First-principles data

MgZn3S2Se2 (space group P3m1), (11-20) surface, 6.0 Å film
functional: PW91
E$_{vac}$ − E$_{VBM}$: 6.04 eV

ordered PbS$_{0.5}$Se$_{0.5}$ (space group Pmmn), (100) face, 8.6 Å film
functional: HSE06@PBE
E$_{vac}$ − E$_{VBM}$: 5.13 eV

α-SnO, 2D sheet, 2 layers
functional: PBE+D3
E$_{vac}$ − E$_{VBM}$: 4.52 eV
measured: SnO (P4/nmm): ionisation energy 4.65 eV (film, p-type, measured in air, photoelectron spectroscopy in air)

2H-WTe$_2$ (space group P6$_3$/mmc), 2D sheet, 2 layers
functional: rev-vdW-DF2
E$_{vac}$ − E$_{VBM}$: 4.83 eV

ordered In$_2$S$_{1.5}$Te$_{1.5}$ (space group Cm), 2D sheet, 2 layers
functional: DFT (LDA)
remark: doubtful
E$_{vac}$ − E$_{VBM}$: 5.52 eV

SiO$_2$, (0001) slab, about 9 Å thick, with Se for the outermost O
functional: WC
E$_{vac}$ − E$_{VBM}$: 6.43 eV

YTeCl (space group P6$_3$mc), (11$\bar{2}$0) face, 4.2 Å film
functional: DFT-PBEsol
E$_{vac}$ − E$_{VBM}$: 5.80 eV

anatase TiO$_2$, (110) face, 4.0 Å film
functional: WC
E$_{vac}$ − E$_{VBM}$: 6.02 eV
measured: TiO2 (anatase, I41/amd): ionisation energy 7.3 eV (valence band maximum relative to vacuum)